* ordered In₀.₁₂₅Al₀.₈₇₅N (Cm), Pᵢ, ordered structure, atoms exchanged with the bulk elements: DFT-HSE06 (remark: a lower state may be missing; the guest may have taken a host atom's site; an unsure finite-size correction; not checked against measurements) E_form at the VBM (q = +5) -2.75 eV
* h-BN (P6₃/mmc), Ca_B, best-case growth conditions for incorporation, μ_Ca = -1.6 eV and μ_B = -1.77 eV with the elemental standard states as zero: r²SCAN+rVV10 with HSE06 band edges (remark: not converged with the cell's size; not checked against measurements) E_form at the VBM (q = +1) 3.96 eV, E_form at the VBM (q = 0) 5.42 eV, E_form at the VBM (q = -1) 7.90 eV, E_form (E_F at midgap) 5.15 eV
* HfO2 (Pca21), In on Hf's site, in the growth that favours it most, with chemical potentials relative to the elements of -2.98 eV for In and -9.15 eV for Hf: r²SCAN with HSE06 band edges (remark: not checked against measurements) E_form at the VBM (q = +1) 1.55 eV, E_form at the VBM (q = -1) 2.82 eV, E_form (E_F at midgap) -0.22 eV
* alpha-Al2O3 (R-3c), Gd on Al's site, in the growth that favours it most, with chemical potentials relative to the elements of -1.64 eV for Gd and -0.11 eV for Al: r²SCAN with HSE06 band edges (remark: the guest's 4f shell is frozen; not checked against measurements) E_form at the VBM (q = 0) 3.36 eV, E_form at the VBM (q = -1) 11.96 eV, E_form at the VBM (q = -2) 20.24 eV, E_form (E_F at midgap) 3.36 eV
* CdTe, Sn_Te, best-case growth conditions for incorporation, μ_Sn = 0 eV and μ_Te = -1.03 eV with the elemental standard states as zero: r²SCAN+rVV10 with HSE06 band edges (remark: an unsure finite-size correction; not checked against measurements) E_form at the VBM (q = +4) 1.05 eV
* alpha-quartz GeO2 (P3121), interstitial Zn, in the growth that favours it most, with chemical potentials relative to the elements of -1.01 eV for Zn: r²SCAN with HSE06 band edges (remark: a lower state may be missing; not checked against measurements) E_form at the VBM (q = +2) -5.45 eV, E_form at the VBM (q = 0) 2.66 eV, E_form (E_F at midgap) 0.03 eV
* zincblende Ge₀.₅Si₀.₅, Ir_Ge, best-case growth conditions for incorporation, μ_Ir = -1.78 eV and μ_Ge = 0 eV with the elemental standard states as zero: r²SCAN with HSE06 band edges (remark: not checked against measurements) E_form at the VBM (q = +1) 1.69 eV, E_form at the VBM (q = 0) 2.04 eV, E_form at the VBM (q = -2) 4.11 eV, E_form at the VBM (q = -3) 5.79 eV, E_form (E_F at midgap) 2.04 eV
* 2H-WSe2 (P63/mmc), Zr on W's site, in the growth that favours it most, with chemical potentials relative to the elements of -2.88 eV for Zr and 0 eV for W: r²SCAN+rVV10 with HSE06 band edges (remark: a lower state may be missing; not checked against measurements) E_form at the VBM (q = 0) 1.56 eV
* hexagonal La₂O₃ (P-3m1), Ce_La, best-case growth conditions for incorporation, μ_Ce = 0 eV and μ_La = 0 eV with the elemental standard states as zero: r²SCAN with HSE06 band edges (remark: not checked against measurements) E_form at the VBM (q = +1) -3.04 eV, E_form at the VBM (q = 0) 0.06 eV, E_form (E_F at midgap) -0.40 eV
* β-SiC, Ge_Si, best-case growth conditions for incorporation, μ_Ge = 0 eV and μ_Si = -0.59 eV with the elemental standard states as zero: r²SCAN with HSE06 band edges (remark: not checked against measurements) E_form at the VBM (q = 0) 0.81 eV, E_form (E_F at midgap) 0.81 eV
* 3R-MoS₂ (R3m), Pᵢ, growth conditions chosen to minimise the dopant's formation energy, P chemical potential 0 eV referenced to the element: r²SCAN+rVV10 with HSE06 band edges (remark: a lower state may be missing; not checked against measurements) E_form at the VBM (q = +2) 3.35 eV, E_form at the VBM (q = 0) 3.27 eV, E_form at the VBM (q = -1) 3.49 eV, E_form (E_F at midgap) 2.78 eV
* tetragonal BaTiO3 (P4mm), Cu on Ba's site, in the growth that favours it most, with chemical potentials relative to the elements of 0 eV for Cu and -5.31 eV for Ba: r²SCAN with HSE06 band edges (remark: the perfect host is probably unstable at 0 K; not checked against measurements) E_form at the VBM (q = +1) -0.22 eV, E_form at the VBM (q = 0) 1.18 eV, E_form at the VBM (q = -1) 3.79 eV, E_form (E_F at midgap) 1.18 eV
* C (Fd-3m), Er on C's site, with chemical potentials relative to the elements of 0 eV for Er and 0 eV for C: r²SCAN with HSE06 band edges (remark: not converged with the cell's size; the defect may not keep this charge in a larger cell; an unsure finite-size correction; the guest's 4f shell is frozen; not checked against measurements) E_form at the VBM (q = +3) 15.20 eV
* Al₇BN₈ (Cm), In_Al, ordered alloy, 4-fold N-coordinated 4b site, mean host bond length 1.90 Å, pure-element chemical potentials: DFT-HSE06 (remark: not checked against measurements) E_form at the VBM (q = -2) 13.12 eV
* InN, Ni_In, μ_Ni = -0.6 eV and μ_In = 0 eV, referenced to the elements: r²SCAN with HSE06 band edges (remark: an unsure finite-size correction; not checked against measurements) E_form at the VBM (q = +3) 2.24 eV, E_form at the VBM (q = +1) 2.84 eV, E_form at the VBM (q = 0) 2.74 eV, E_form at the VBM (q = -1) 4.29 eV, E_form (E_F at midgap) 2.74 eV
* cubic Y₂O₃, Kᵢ, growth conditions chosen to minimise the dopant's formation energy, K chemical potential 0 eV referenced to the element: r²SCAN with HSE06 band edges (remark: a lower state may be missing; not checked against measurements) E_form at the VBM (q = +1) -0.46 eV, E_form (E_F at midgap) 2.37 eV
* β-Ga₂O₃ (C2/m), Feᵢ, growth conditions chosen to minimise the dopant's formation energy, Fe chemical potential 0 eV referenced to the element: r²SCAN with HSE06 band edges (remark: a lower state may be missing; an unsure finite-size correction; not checked against measurements) E_form at the VBM (q = +5) -5.73 eV, E_form at the VBM (q = +4) -5.73 eV, E_form at the VBM (q = +3) -5.18 eV, E_form (E_F at midgap) 1.12 eV
* Si2ON2 (Cmc21), Ca on Si's site, in the growth that favours it most, with chemical potentials relative to the elements of -3.19 eV for Ca and -1.6 eV for Si: r²SCAN with HSE06 band edges + a polaron self-interaction correction (remark: not converged with the cell's size; not checked against measurements) E_form at the VBM (q = -1) 8.97 eV
* rutile SnO2 (P42/mnm), vanadium (V, which isn't a vacancy) on Sn's site, in the growth that favours it most, with chemical potentials relative to the elements of -4.04 eV for V and -1.75 eV for Sn: r²SCAN with HSE06 band edges (remark: not checked against measurements) E_form at the VBM (q = +1) -1.30 eV, E_form at the VBM (q = 0) 0.37 eV, E_form at the VBM (q = -1) 3.60 eV, E_form (E_F at midgap) 0.12 eV
* ZnO, Kᵢ, growth conditions chosen to minimise the dopant's formation energy, K chemical potential -0.62 eV referenced to the element: r²SCAN with HSE06 band edges (remark: a lower state may be missing; not checked against measurements) E_form at the VBM (q = +1) 1.18 eV, E_form (E_F at midgap) 2.45 eV
* As₂Se₃ (C2/m), Cu_As, Wyckoff 4i, first shell of 6 Se, mean neighbour distance 2.68 Å, at the chemical-potential limit most favourable to the defect (Cu: -0.33 eV, As: -0.22 eV, zero = pure element): r²SCAN+rVV10 with HSE06 band edges (remark: a lower state may be missing; not checked against measurements) E_form at the VBM (q = -3) 2.87 eV, E_form at the VBM (q = -4) 3.50 eV
* zinc-blende ZnSe (F-43m), Al on Zn's site, in the growth that favours it most, with chemical potentials relative to the elements of -0.07 eV for Al and 0 eV for Zn: r²SCAN with HSE06 band edges + a hydrogenic model with r²SCAN's band mass (remark: not checked against measurements) E_form at the VBM (q = 0) 0.87 eV
* LiNbO3-type LiTaO₃, Znᵢ, growth conditions chosen to minimise the dopant's formation energy, Zn chemical potential 0 eV referenced to the element: r²SCAN with HSE06 band edges (remark: a lower state may be missing; the guest may have taken a host atom's site; not checked against measurements) E_form at the VBM (q = +2) -6.38 eV, E_form (E_F at midgap) -0.94 eV
* GaN, Ru_Ga, best-case growth conditions for incorporation, μ_Ru = -0.79 eV and μ_Ga = -0.27 eV with the elemental standard states as zero: r²SCAN with HSE06 band edges (remark: not checked against measurements) E_form at the VBM (q = +2) 2.02 eV, E_form at the VBM (q = +1) 2.73 eV, E_form at the VBM (q = -1) 8.42 eV, E_form at the VBM (q = -2) 12.26 eV, E_form (E_F at midgap) 4.34 eV